Q: What does rev-vdW-DF2 give for the surface reaction CCHCHCHC_ads → CCHCHCC_ads + H_ads on single-crystal Ru(10-15) (remark: this method missed its lab check)?
A: The transition-state energy relative to the adsorbed reactant is 0.88 eV.

Task: estimate the optB88-vdW//rev-vdW-DF2 result for the reaction Mo(C2H5)F* → Mo(C2H5)* + F* on Mo(110) (remark: the same calculation in rev-vdW-DF2 missed its lab check).
Answer: transition-state energy relative to the adsorbed reactant 0.68 eV